Calculated properties

the gas-phase protolysis Pt(acac)2 + CH3CH(CH3)OH → Pt(CH3CH(CH3)O)(acac) + Hacac, Hacac: acetylacetone (enol), acac: acetylacetonate
functional: ωB97X-D3(BJ)
Pt–O interatomic distance for the bond that reacts in the first reactant: 1.99 Å
MBO(Pt–O) for the reacting bond in the first reactant: 1.21
first reactant's Hirshfeld charge on platinum: 0.34 e
internuclear distance of the reacting H–O bond in the second reactant: 0.96 Å
Mayer's bond order for the reacting hydrogen-oxygen bond in the second-listed reactant: 0.98